Computed values

When Ni7Ga2Ge2 in P-6m2 is calculated with DFT (r2SCAN), the maximum ρλ over the transport axes is 65.7 ×10⁻¹⁶ Ω m². When the barium yttrium titanium oxide Ba$_{2}$YTiO$_{6}$ in Fm$\bar{3}$m is calculated with DFT (r2SCAN) (remark: metallic, and in good metals electrons carry most of the heat), the ratio of bulk to shear moduli (K/G) is 1.94, the longitudinal speed of sound is 6.41 km s⁻¹, the shear wave velocity is 3.54 km s⁻¹, the average elastic wave velocity v$_{m}$ is 3.95 km s⁻¹, the Debye temperature is 479 K and the minimum lattice thermal conductivity κ$_{min}$ is 1.2 W/mK. We ran DFT (r2SCAN) on intermetallic MgTi$_{2}$In$_{3}$ in P4/mmm and found that its distance between the nearest titanium and indium atoms is 2.99 Å and its Mg–Mg nearest-neighbor distance is 3.04 Å. We ran DFT (r2SCAN) on CuZn2 in Pnma and found that its wavelength of the dip in R(λ) is 560 nm and its reflectivity at the dip wavelength is 32 %.